Simulation summary

With PBEsol on rescaled r²SCAN geometries, we obtain for C hopping between interstitial positions in Ni2Al3 (P-3m1) (remark: not checked against measurements) an Em in the (001) plane (w/o ZPE) of 0.42 eV and a ZPE-corrected (001) in-plane migration barrier (ZPE from r2SCAN) of 0.39 eV.

With RPBE on rescaled r²SCAN geometries, we obtain for F hopping between interstitial positions in TiAl3 (titanium trialuminide) (I4/mmm) (remark: not checked against measurements) an Em in the (001) plane (w/o ZPE) of 0.16 eV and a ZPE-corrected (001) in-plane migration barrier (ZPE from r2SCAN) of 0.14 eV.